Computed values

Calculations on lithium hexafluorotantalate (LiTaF₆) (space group C2/m) (on the lattice of LiVF6) with DD-PBE0+SOC yield a calculated band-gap energy of 11.7 eV. Calculations on MoPdGe (molybdenum palladium germanide) (space group P6̄2m) (on the lattice of TiPdGe) with DFT-HSE06 yield a mean density of states in a window of roughly ±0.2 eV centred on EF of 0.603 states/eV per atom.